Task: estimate the DFT (r2SCAN) result for LuWN3 in R3c.
Answer: bulk modulus 183 GPa

Q: What does PET-OMAD-S (machine-learned potential) give for Mg2Si2SbPAs2 in C2?
A: The volume is 24.0 Å³/atom.